Crystal  System  Theory  Remark  A$_{iso}$(¹¹⁵In) [MHz]  Weakest principal hyperfine coupling to the indium-115 nucleus [MHz]  Intermediate-magnitude principal value of the ¹¹⁵In hyperfine tensor [MHz]  Largest-magnitude principal value of the ¹¹⁵In hyperfine tensor [MHz]
amorphous InGaZnO4  In atom (neighbours O at 2.02, 2.07, 2.08 and 2.18 Å; nearest metal Ga at 2.98 Å; 1.85 Å from the defect) at an O vacancy holding one H (charge 0; as H on metal; the missing O was bonded to 2 In, 1 Ga and 1 Zn; nearest metals In at 1.9 Å, In at 2.1 Å, Zn at 2.2 Å, Ga at 3.3 Å and Ga at 3.4 Å)  HSE06 on r2SCAN geometries  not checked against measurements; a learned potential made the glass; it may ionize in a larger cell; this method's Ga and In couplings were 30 to 70% too small in two measured radicals; the isotropic part lacks core polarization; this form is never the stable one in HSE06  402  373  377  455